First-principles data

| formula | space group | case | functional | remark | result |
|---|---|---|---|---|---|
| rhombohedral yttrium oxyfluoride | - | Ta dopant on an Y site | DFT-r2SCAN | - | nearest-neighbour Ta–O distance, charge state +2 1.90 Å; magnitude of the Ta displacement from its lattice site for defect charge +2 0.20 Å; nearest-neighbour Ta–O distance, charge state +1 1.96 Å; magnitude of the Ta displacement from its lattice site for defect charge +1 0.20 Å; nearest-neighbour Ta–O distance, charge state 0 2.15 Å; magnitude of the Ta displacement from its lattice site for defect charge 0 0.06 Å |
| HfO2 | Pca21 | Ta on Hf's site | DFT-r2SCAN | - | nearest-neighbour Ta–O distance, charge state 0 2.02 Å; magnitude of the Ta displacement from its lattice site for defect charge 0 0.03 Å; nearest-neighbour Ta–O distance, charge state -1 2.11 Å; magnitude of the Ta displacement from its lattice site for defect charge -1 0.05 Å; nearest-neighbour Ta–O distance, charge state -3 2.03 Å; magnitude of the Ta displacement from its lattice site for defect charge -3 0.72 Å |
| rhombohedral ZnInGaO4 (indium gallium zinc oxide) | R3m, No. 160 | Ta dopant on a Zn site | DFT-HSE06 | this charge state isn't settled | nearest-neighbour Ta–O distance, charge state +3 1.87 Å; magnitude of the Ta displacement from its lattice site for defect charge +3 0.04 Å |
| YAG (YAG) | Ia-3d, No. 230 | Ta dopant on an Y site | DD-RSH-CAM | - | nearest-neighbour Ta–O distance, charge state -1 2.22 Å; magnitude of the Ta displacement from its lattice site for defect charge -1 0.25 Å |
| tetragonal lead titanate | P4mm, No. 99 | Ta interstitial | DFT-HSE06 | this charge state isn't settled | nearest-neighbour Ta–O distance, charge state -1 1.97 Å |
| rutile titanium dioxide | - | Ta interstitial | DD-RSH-CAM | the guest may have taken a host atom's site; this charge state isn't settled | nearest-neighbour Ta–O distance, charge state +5 1.87 Å; nearest-neighbour Ta–O distance, charge state +4 1.87 Å; nearest-neighbour Ta–O distance, charge state +3 1.87 Å |
| cubic Y2O3 | Ia-3 | Ta on Y's site, on the 24d site with 6 O neighbours at a mean 2.28 Å | DFT-HSE06 | - | nearest-neighbour Ta–O distance, charge state -1 1.96 Å; magnitude of the Ta displacement from its lattice site for defect charge -1 0.61 Å |
| rutile germanium dioxide | - | Ta dopant on a Ge site | DFT-HSE06 | - | nearest-neighbour Ta–O distance, charge state +1 1.95 Å; magnitude of the Ta displacement from its lattice site for defect charge +1 0.00 Å; nearest-neighbour Ta–O distance, charge state 0 1.99 Å; magnitude of the Ta displacement from its lattice site for defect charge 0 0.00 Å |
| ferroelectric lithium niobate | - | Ta interstitial | DFT-HSE06 | the guest may have taken a host atom's site; this charge state isn't settled | nearest-neighbour Ta–O distance, charge state +5 1.92 Å; nearest-neighbour Ta–O distance, charge state +4 1.92 Å |
| ceria (CeO2) | Fm-3m | interstitial Ta | DD-RSH-CAM | this charge state isn't settled | nearest-neighbour Ta–O distance, charge state +5 1.89 Å; nearest-neighbour Ta–O distance, charge state +3 2.20 Å; nearest-neighbour Ta–O distance, charge state +1 2.24 Å |
| sinoite (disilicon dinitride oxide) | - | Ta interstitial | DFT-r2SCAN | this charge state isn't settled | nearest-neighbour Ta–O distance, charge state +2 2.20 Å |
| orthorhombic ordered Hf0.5Zr0.5O2 | Cmmm, No. 65 | Ta interstitial | DFT-HSE06 | - | nearest-neighbour Ta–O distance, charge state +5 1.92 Å; nearest-neighbour Ta–O distance, charge state +4 1.97 Å; nearest-neighbour Ta–O distance, charge state +3 2.01 Å; nearest-neighbour Ta–O distance, charge state +1 2.16 Å; nearest-neighbour Ta–O distance, charge state 0 2.17 Å; nearest-neighbour Ta–O distance, charge state -1 2.17 Å |
| monoclinic gallium oxide | - | Ta dopant on a Ga site, at the 4i position with 6 O nearest neighbours at 2.00 Å on average | DFT-r2SCAN | - | nearest-neighbour Ta–O distance, charge state +2 1.93 Å; magnitude of the Ta displacement from its lattice site for defect charge +2 0.07 Å; nearest-neighbour Ta–O distance, charge state +1 1.96 Å; magnitude of the Ta displacement from its lattice site for defect charge +1 0.05 Å |
| tetragonal zirconia | - | Ta dopant on a Zr site | DFT-r2SCAN | this charge state isn't settled | nearest-neighbour Ta–O distance, charge state 0 2.01 Å; magnitude of the Ta displacement from its lattice site for defect charge 0 0.02 Å; nearest-neighbour Ta–O distance, charge state -2 2.05 Å; magnitude of the Ta displacement from its lattice site for defect charge -2 0.34 Å |
| monoclinic WO3 (tungsten trioxide) | P2_1/c, No. 14 | Ta dopant on a W site | DFT-HSE06 | this charge state isn't settled | nearest-neighbour Ta–O distance, charge state +3 1.79 Å; magnitude of the Ta displacement from its lattice site for defect charge +3 0.86 Å; nearest-neighbour Ta–O distance, charge state +2 1.83 Å; magnitude of the Ta displacement from its lattice site for defect charge +2 0.57 Å; nearest-neighbour Ta–O distance, charge state -1 1.81 Å; magnitude of the Ta displacement from its lattice site for defect charge -1 0.04 Å |